Computed values

Formula & System & Functional & Remark & Result \\
\hline
amorphous HfO2 (6.7 OH/nm²) after the reaction Mo(CO)6 → Mo(CO)5* + CO & H2 adsorbed, 1.19 nm² cell, gas at 10 Pa & transition-state theory on rev-vdW-DF2//r2SCAN+rVV10 & not checked against measurements; one patch of a glass that a learned potential made & log10 of the equilibrium fractional coverage by the intact molecule, ignoring reactions (250 °C) -8.0 \\
bare TiN(100) & bis(ethylcyclopentadienyl)ruthenium adsorbed on a full inhibitor layer of phenylphosphonic acid (bound by PhPO3H2 → PC6H6O3* + ½ H2; 4.5 per nm²), 1.78 nm² cell & optB88-vdW//r2SCAN+rVV10 & not checked against measurements; its electronic state is in doubt & molecular adsorption energy (negative if bound) -0.97 eV \\
a-SiO2 (4.1 OH/nm²) & MoCl5 adsorbed on a full inhibitor layer of (dimethylamino)dimethyl(octyl)silane (bound by SiMe2(nOct)(NMe2) + H* → SiC10H23* + C2H7N; 2.8 per nm²), 1.45 nm² cell & transition-state theory on HSE06-D3(BJ)//r2SCAN+rVV10 & not checked against measurements; one patch of a glass that a learned potential made; the slab has a lower form; with estimated vibrations & Arrhenius activation energy of molecular desorption (400 °C) 0.84 eV; log10 of the rate constant of molecular desorption in s⁻¹ (250 °C) 8.5; log10 of the rate constant of molecular desorption in s⁻¹ (400 °C) 10.3; log10 of the rate constant of molecular desorption in s⁻¹ (550 °C) 11.4 \\
0.50 ML O/W(110) in the (2×1) phase (3-fold hollow sites) & tricarbonyl(trimethylenemethane)ruthenium adsorbed on a full inhibitor layer of (dimethylamino)trimethylsilane (bound by SiMe3(NMe2) → SiC3H9* + C2H6N*; 1.2 per nm²), 1.70 nm² cell & r2SCAN+rVV10 & the inhibitors move aside, over an unknown barrier & shortest distance from the molecule's O to the surface's W 2.21 Å; shortest distance from the molecule's C to the surface's W 2.07 Å; height of the precursor's Ru above the undisturbed layer's top heavy atom -1.0 Å; net Bader charge of the adsorbed molecule -1.81 e \\
clean ruthenium (0001) surface & TiI4 adsorbed on a full inhibitor layer of butanethiol (bound by BuSH → C4H9S* + ½ H2; 5.7 per nm²), less one molecule per cell,, 1.57 nm² cell, gas at 10 Pa & transition-state theory on rev-vdW-DF2//r2SCAN+rVV10 & not checked against measurements; the adsorbed precursor is ionized, so this holds only at about one per cell; with estimated vibrations & log10 of the equilibrium fractional coverage by the intact molecule, ignoring reactions (400 °C) -8.0 \\